Neutral V_Au in AuCo4Zr [F-43m] (24-atom cell, from the pure elements) was studied in PET-OMat-S (machine-learned potential), where its E_form equals 2.31 eV.

Within DFT (r2SCAN), CaPRh(001) surface [P2_13] (9.2 Å film) is found to have an average nearest-neighbor distance of 2.456 Å, a vertical distance between the film's topmost and bottommost nuclei of 8.176 Å and a minimum interatomic distance of 2.193 Å.

Within DFT (r2SCAN), GaNi4SbZr2 [P-3m1] is found to have a cell volume per atom of 15.1 A^3/atom.

Within HISS, a two-dimensional (2D) nanosheet of Au2F8Sn [P-1] (1 layer) is found to have a calculated energy band gap of 4.05 eV.

CoNiPd2 [R3m] was studied in DFT (PBEsol), where its net magnetization equals 0.77 μB/atom.

Within r2SCAN+SOC, Hf_Ta in CoTa2 [I4/mcm] (1 in 16) is found to have a ΔE_sub of 0.17 eV.

Within DFT (PBEsol), neutral V_In in ZB indium(III) arsenide (32-atom cell, In-rich) (remark: doubtful) is found to have an E_form of 3.34 eV.

CaMg2O8P2 [P-3] was studied in hybrid DFT (HSE06), where its cell volume per atom equals 13.5 A^3/atom.